Simulation summary

[DFT (PBEsol)] stannite ZnCu2SiTe4 [I-42m], Ga_Cu defect, 1 out of 8: computed energy of the lowest unoccupied state relative to the highest occupied state = 0.000 eV
[HISS] Ga2TeS, v_S^{×} defect in a sheet, 48-atom simulation cell (remark: doubtful): E_vac − E_CBM = 3.98 eV
[revTPSS] KAuTe2 [P4/mbm]: electron band mass = 0.56 m₀
[HSE06 hybrid DFT] Zr6InC [R-3], (11-20) surface, 4.3 Å film: DOS near EF (about ±0.2 eV) = 0.730 states/eV per atom